{"formula": "wurtzite AlN with Zn on 33.3% of the cation sites and Ta on 16.7% of the cation sites", "case": "stress-free, one quasi-random Al24Zn16Ta8N48 cell, single domain", "xc": "DFT-PBEsol", "remark": "not checked against measurements; linear only in small strains", "piezoelectric stress coefficient e33 [C m⁻²]": 2.30, "piezoelectric stress coefficient e31 [C m⁻²]": -0.25, "piezoelectric stress coefficient e15 [C m⁻²]": -0.23, "piezoelectric stress constant e31,f of a clamped thin film [C m⁻²]": -1.50}
{"formula": "bare (110)-oriented molybdenum surface", "case": "ordered monolayer of the phosphonic acid C11H23O3P (R-PO(OH)2 → RPO3H* + ½ H2, R = undec-10-enyl), areal density 4.77 nm⁻², 1-molecule supercell", "xc": "rev-vdW-DF2", "remark": "this kind of calculation missed its lab check; such tilts were far too large", "chain tilt angle from the surface normal [degrees]": 33}
{"formula": "reaction of the HF₂⁻ ion with GeH(SiH₃)₂-H (a cluster model of SiGe) in water that breaks the Ge-H bond", "case": "extra explicit H2O: 3, etchant: 1 mol/L, pathway: direct, no adduct", "xc": "ωB97M-V/SMD//B3LYP-D4", "remark": "this method missed its lab check; ωB97M-V's barriers for Ge and SiGe are far above those from measured etch rates", "Δ‡G at 25 °C (greatest increase from the reactants or any preceding local minimum) [kJ/mol]": 134.4, "log10 of the reaction rate per bond in 1/s from the Eyring equation at 25 °C with 1 M etchant": -10.7, "base-10 logarithm of the second-order rate constant per bond in L/(mol·s) from the Eyring equation at 25 °C and infinite dilution": -10.7}
{"formula": "splitting of a free POBr molecule into neutral PO and Br fragments", "xc": "ωB97M-V//ωB97X-D3(BJ)", "remark": "not checked against measurements", "bond dissociation energy at 0 K [eV]": 3.05}